HfRhGe (space group No. 157), Ga replacing Ge (next to 3 Hf and 6 Rh), 1 in 9 by rVV10 → density of states within about 0.4 eV of the Fermi level 0.592 states/eV per atom
Ga<sub>2</sub>Te<sub>3</sub>Se<sub>2</sub> (space group No. 12) by HSE06+D3(BJ) → electron effective mass 0.27 electron masses